Compound, Symmetry, System, Functional, Electron affinity χ [eV]
(101)-oriented MgBeTe2 surface, No. 122, "terminated by half a layer of Te, with Be beneath, from the bulk band edges", HSE06, 3.75